Calculated properties

crystal  case  method  remark  result
H interstitial defect in a low-density amorphous InGaZnO4 network (4.75 g cm⁻³)  simulation cell of 168 atoms, sample ID 1, Fermi level at the conduction band bottom, energies vs. ½H2  r²SCAN  a learned potential made the glass; not checked against measurements; includes a lasting rearrangement of the glass  defect formation energy at the lowest-energy site (q = -1, OH beside two trapped electrons) -0.13 eV
oxygen vacancy in amorphous In–Ga–Zn–O (In:Ga:Zn = 4:2:3)  simulation cell of 168 atoms, sample ID 6, Fermi level at the conduction band bottom, energies vs. ½O2  r²SCAN  a learned potential made the glass; not checked against measurements  formation energy of the energetically most favourable site, charge 0 2.65 eV